tetragonal intermetallic YZrPt<sub>6</sub> [P4/mmm, tetragonal] by r²SCAN → absorption cross section per particle volume (C<sub>abs</sub>/V) for a small sphere immersed in water, 400 to 700 nm 6.9 μm²/μm³, absorption cross section per particle volume (C<sub>abs</sub>/V) for a small sphere immersed in water, 700 to 1350 nm 2.3 μm²/μm³